Computed values

1. trigonal Se [P3121]: r2SCAN+rVV10 (remark: doubtful: it relaxed to a cell whose proportions differ from the given one's by over 8%) theoretical band gap 1.06 eV; vs observed: band gap 1.79 eV (hexagonal (grey, metallic), 300 K)
2. MoMn3 [Immm], (001) biaxial strain, ε = -2.4%: PBEsol+SOC net magnetic moment 0.76 μB/atom
3. Cr2S3 [R-3c]: LDA largest spin moment on one atom 3.236 μB; vs observed: Cr2S3 (hexagonal): ordered moment 2.1 μB (for Cr, neutron diffraction)
4. Ge3C [R3m], -0.75% uniaxial strain along [11-20]: HSE06 theoretical band gap 0.00 eV
5. InAg5 [P-6m2]: PBEsol density of states within about 0.2 eV of the Fermi level 0.274 states/eV per atom, Drude plasma energy (mean over directions) 7.632 eV, Drude plasma energy (in the basal plane) 7.586 eV, Drude plasma energy (along c) 7.724 eV, resistivity times mean free path, ρλ (mean over directions) 10.71 10⁻¹⁶ Ω m², resistivity times mean free path, ρλ (in the basal plane) 10.28 10⁻¹⁶ Ω m²
6. InHBrI [R3m]: rVV10 density 5.477 g/cm³, mean distance to the nearest neighbour 2.645 Å, lattice constant a 3.718 Å, lattice constant c 24.52 Å, mean distance from the In site to its 3 nearest neighbours 2.173 Å
7. NbVMo2 [Fm-3m]: r2SCAN volume 15.5 Å³/atom
8. CoNi3Nb2 [R-3m]: PET-MAD-S 1.6 (machine-learned potential) volume 12.6 Å³/atom
9. Ni9PtMn2 [P-3m1]: optB88-vdW density of states within about 0.4 eV of the Fermi level 1.298 states/eV per atom, spin polarisation near the Fermi level -17.84 %, largest spin moment on one atom 3.334 μB
10. SnMg6O8 [Fm-3m]: DD-RSH-CAM theoretical smallest direct gap 7.550 eV
11. TiSiO4 [C222_1]: r2SCAN formation energy -3.09 eV/atom
12. SnGe [Cm]: r2SCAN density of states within about 0.2 eV of the Fermi level 0.377 states/eV per atom, mean Fermi velocity 6.345 10⁵ m/s
13. Ga2AlAsSb2 [P3m1]: PBEsol lowest optical phonon at the zone centre (negative if imaginary) 42.53 cm⁻¹
14. SnGe3C2 [P3m1]: r2SCAN density of states within about 0.2 eV of the Fermi level 0.117 states/eV per atom
15. LiAg2SO4F [P-42m]: MS-B86bl volume 13.6 Å³/atom
16. Zn3Hg2Cd3S8 [P3m1], (0001) biaxial strain, ε = -2%: Stillinger-Weber (force field) volume 22.3 Å³/atom
17. N [Cmcm], ε_[010] = -1.5%, uniaxial: HSE06+D3 (remark: doubtful: two programs disagree under rev-vdW-DF2) volume 21.1 Å³/atom
18. Zr4Si2CN [P-3m1]: LDA density of states within about 0.2 eV of the Fermi level 0.352 states/eV per atom
19. CuAuCs4As2 [C2/m], ε_[100] = +1.5%, uniaxial: PET-MAD-S 1.6 (machine-learned potential) energy relative to the unstrained cell 0.527 meV/atom, uniaxial stress, positive in tension 0.303 GPa
20. CsClF2 [R-3m]: MS1 mean electron effective mass 1.47 m_e
21. PtIrNiV [Pmmm]: MS-B86bl volume 13.1 Å³/atom
22. Hg4Pb2Se3S3 [P1]: PBEsol theoretical band gap 1.09 eV
23. IrBaF6 [R-3m], (11-20) biaxial strain, ε = -1.5%: PBEsol density of states within about 0.2 eV of the Fermi level 0.912 states/eV per atom, spin polarisation near the Fermi level -97.84 %, largest spin moment on one atom 0.548 μB, energy relative to the unstrained cell 1.915 meV/atom, mean in-plane stress, positive in tension -1.593 GPa
24. GeSi5N8 [F-43m]: PET-OMAD-S (machine-learned potential) mean lattice thermal conductivity at 300 K 80.12 W/(m K), mean lattice thermal conductivity at 300 K with a single isotope of each element 86.18 W/(m K)